Computed values

According to r²SCAN, a Ga atom (with a share of the trapped electrons; neighbours O at 1.93, 1.94 and 2.00 Å; nearest metal In at 2.63 Å; 1.86 Å from the defect) at an O vacancy (charge 0; the missing O was bonded to 1 In and 2 Ga; nearest metals Ga at 1.9 Å, In at 2.2 Å, Ga at 3.0 Å, In at 3.0 Å and Zn at 3.5 Å) in InGaZnO₄ with an amorphous structure (remark: such values missed their lab check; a learned potential made the glass; includes a lasting rearrangement of the glass; the sign means little, as η is near 1) has a gallium-71 quadrupolar coupling C_Q of 18.9 MHz and a quadrupolar asymmetry of 0.86.

According to PBEsol on rescaled r2SCAN geometries, Ag (Fm-3m) (remark: not checked against measurements) has a bulk ballistic G/A along [011] (T = 300 K) of 0.925 ×10¹⁵ S/m².

At the r2SCAN-D4//ωB97X-D3(BJ) level, the gas-phase dissociative electron attachment e⁻ + InHEt → InEt⁻ + H (remark: not checked against measurements) shows a 0 K thermochemical threshold energy of 1.21 eV.

At the ωB97M-V/SMD//B3LYP-D4 with 12 explicit outer waters and a learned potential's vibrations level, the aqueous conversion of [Zn(NH3)2(OH)(H2O)2]⁺ (square pyramidal, singlet) to [Zn(NH3)2(OH)(H2O)]⁺ (tetrahedral, singlet) (equation balanced using liquid H2O) (remark: not checked against measurements; unsure by about 10 kJ/mol) shows a ΔG°(25 °C) of 7.0 kJ mol⁻¹.

According to a collision-limit estimate on ωB97M-V//PBE0-D3(BJ) with Lindemann falloff, the gas-phase reaction CH2F2 → CHF2 + H (remark: not checked against measurements) has a log₁₀ k_ub (s⁻¹), upper bound at T = 300 °C and p(N₂) = 100 Pa of -24.6.

At the DD-PBE0 on HSE06 geometries level, a Si(Zr) center in monoclinic zirconia (P2₁/c, no. 14) (charge -1, spin 1/2, about C1 symmetry, nucleus: Si with 3 O at 1.66 to 1.69 Å, part of the defect and with the most spin) shows a spin density integrated over the atom's Voronoi cell of 0.606 electrons.

At the r2SCAN+rVV10 level, one Pt atom on free-standing monolayer 1H-MoS2 with Re in place of one Mo (remark: this method missed its lab check; a lower state that displaces an atom of the sheet isn't counted) shows a maximum binding energy over all sites, relative to the free atom (positive = bound) of 3.16 eV, an energy relative to bulk Pt at its deepest site of 2.95 eV and an energy of the lowest-energy site referenced to the adatom on the pristine sheet of -0.04 eV.

At the transition-state theory on r2SCAN+rVV10 level, the reaction O-H* + PH2(tBu) → O-PH(tBu)* + H2 (PH2(tBu) = (tert-butyl)phosphine) on methylated amorphous SiO2 (a model of SiOCH), with 2.8 Si-CH3 and 1.4 OH per nm² (1.45 nm² cell, gas at 10 Pa) (remark: this method missed its lab check on sticking probabilities; one patch of a glass that a learned potential made; the slab may have a lower form; with estimated vibrations) shows a log10 of the site-normalised net rate (s⁻¹) at 150 °C, parallel reactions not considered of -28.0, a log10 of the site-normalised net rate (s⁻¹) at 250 °C, parallel reactions not considered of -23.0, a log10 of the site-normalised net rate (s⁻¹) at 350 °C, parallel reactions not considered of -19.5 and a log10 of the site-normalised net rate (s⁻¹) at 450 °C, parallel reactions not considered of -16.9.

According to transition-state theory on ωB97M-V//r2SCAN+rVV10, tricarbonyl(trimethylenemethane)ruthenium adsorbed on a full inhibitor layer of bis(dimethylamino)dimethylsilane (bound by SiMe2(NMe2)2 + H* → SiC4H12N* + C2H7N; 2.0 per nm²), less one molecule per cell, on β-Si₃N₄(0001) with 6.0 OH/nm² and 6.0 NH/nm² (cell footprint 1.50 nm², gas pressure set to 10 Pa) (remark: not checked against measurements; the slab has a lower form; with estimated vibrations) has a log10(equilibrium coverage) of the molecularly adsorbed species at 250 °C, as a fraction of sites and with reactions neglected of -7.1.

According to optB88-vdW//rev-vdW-DF2, the reaction iPr-amd* → CH3CH(CH3)NCCH3* + CH3CH(CH3)N* on Si-terminated CoSi2(111) (iPr-amd: N,N'-diisopropylacetamidinate) (remark: the same calculation in rev-vdW-DF2 missed its lab check) has an intrinsic activation energy of the surface step, from the adsorbed reactant of 0.92 eV.

According to B2GP-PLYP-D3(BJ)//ωB97X-D3(BJ), electron-impact production of I⁺ from gaseous OsI with neutral Os and 2 free electrons in the final state (remark: not checked against measurements; includes a large, rough spin-orbit shift) has a 0 K thermochemical threshold energy of 12.68 eV.

According to PBE0-D3(BJ), gaseous [TaH5]2 has a shortest Ta–H bond distance between the central atom and a ligand of 1.755 Å, a d_max(Ta-H), center to ligand of 1.922 Å, a partial charge on the central Ta from IAO population analysis of 1.05 e, a net atomic charge of the central tantalum atom by Bader partitioning of 2.17 e and an internuclear distance between the central atoms of 2.872 Å.

At the r2SCAN on HSE06 geometries level, a Hᵢ center in monoclinic hafnium oxide (P2₁/c, no. 14) (charge 0, spin 1/2, about C1 symmetry, nucleus: O with 4 Hf at 2.14 to 2.26 Å, 2.47 Å from the atom with the most spin) (remark: this charge is never the stable one; the sign means little, as η is near 1) shows an oxygen-17 quadrupole coupling constant (QCC) of 0.67 MHz.

At the r2SCAN+rVV10 level, the reaction Si-O + HCl → Si-Cl + H-O of one molecule with one Si-O bond in amorphous-phase Si₂N₂O (one representative site, d(Si–O) = 1.63 Å, ∠Si–O–Si = 135°, attacked Si bound to 2 O + 2 N, leaving O to 2 Si) (remark: a learned potential made the glass; the molecule splits at another bond first) shows a zero-point energy correction to the reaction energy (relative to the free gas and the empty glass) of 0.15 eV.

At the scalar-relativistic ωB97M-V level, an isolated pair of neutral H and Xe atoms (lowest electronic state found, relative to the separate atoms) (remark: not checked against measurements) shows a V(r = 0.05 Å) of 10035.9 eV, a V(r = 0.07 Å) of 6263.3 eV, a V(r = 0.1 Å) of 3635.5 eV, a V(r = 0.125 Å) of 2520.1 eV, a V(r = 0.15 Å) of 1847.3 eV and a V(r = 0.2 Å) of 1109.9 eV.

According to r2SCAN+rVV10, one Ti atom adsorbed on 2% biaxially tensile-strained free-standing pristine monolayer h-BN (relaxed adsorption geometry) has a Bader charge of Ti of 0.41 e, a Hirshfeld magnetic moment of Ti of 3.19 μB, a M_tot of 4 μB, a distance of closest approach between Ti and N atoms of 2.48 Å and a distance of closest approach between Ti and B atoms of 2.50 Å.